DFT results

* SnPb (space group #22), (100) in-plane biaxial strain of +1%: PET-MAD-S 1.6 (machine-learned potential) cell volume per atom 31 Å^3/atom
* Cd₃SeTe₂ (space group #156), uniaxially strained by -1% along [0001]: r2SCAN calculated band gap 0.7 eV
* ReSnSe₄ (space group #10): rev-vdW-DF2 cell volume per atom 23 Å^3/atom
* SrMnO3 (space group P63/mmc): PBE crystallographic density Dx 4.955 g/cm^3, mean nearest-neighbour (NN) spacing 2.079 Å, cell parameter a 5.493 Å, c 4.887 Å, average nearest-neighbor distance at the 12-coordinate Sr site 2.863 Å
* ordered MnSe₀.₇₅Te₀.₂₅ (space group #25), uniaxially strained by -3.6% along [100]: r2SCAN max. atomic spin moment ms 4.270 μB
* Ba2FeTaO6 (space group P4/mmm): PET-OMat-S (machine-learned potential) (remark: not the ground state) lowest optical-branch frequency at the BZ center (negative for an imaginary mode) 59.75 1/cm
* Zr₂HfGeO₈ (space group #115): PBEsol formation enthalpy -3.0 eV/atom
* TiGeSi4N8 (space group I-4): PET-OMat-S (machine-learned potential) incompressibility 219 GPa